Simulation summary

compound	symmetry	case	functional	remark	axial ⁹¹Zr hyperfine coupling b (A∥ = a + 2b) [MHz]
HfZrO4	Pc	F on O's site, polar orthorhombic phase, Hf and Zr in alternate (001) planes, charge 0, spin 1/2, on the O site with 1 Hf and 2 Zr at a mean 2.11 Å, about C1 symmetry, nucleus: Zr with 7 O at 2.07 to 2.22 Å, 3.33 Å from the atom with the most spin	PBEsol on HSE06 geometries	hardly checked against measurements for such a metal; the orbital term is left out, and may be large; the isotropic part lacks core polarization	-4.60
m-zirconium oxide	-	H$_{i}$-N$_{O}$ complex, charge -1, spin 1/2, on the O site with 3 Zr at a mean 2.09 Å, about C1 symmetry, nucleus: Zr with 6 O at 2.13 to 2.28 Å, 1 N at 2.17 Å and 1 H at 2.41 Å, with the most spin	r²SCAN on HSE06 geometries	hardly checked against measurements for such a metal; this charge is never the stable one; the orbital term is left out, and may be large; the isotropic part lacks core polarization; in a test radical the isotropic part was over 25% off the all-electron value	-6.76